Calculated properties

Calculations on the step ZrI4* + AlH2* → AlH2I* + ZrI3* on ZrAl3(110) (D0_23 structure, Al-terminated) with r2SCAN+rVV10//rev-vdW-DF2 (remark: this method puts whole depositions too far uphill) yield a ΔrE for separately adsorbed species of 0.01 eV.